Simulation summary

Q: What does r2SCAN with semicore states give for an O atom (bonded to 2 Ga and 1 Zn at 1.85 to 1.91 Å) in reduced-density amorphous InGaZnO4 (ρ = 4.75 g cm⁻³) (defect-free, quenched sample 6) (remark: such values missed their lab check; a learned potential made the glass)?
A: The C_Q(¹⁷O) is 5.97 MHz.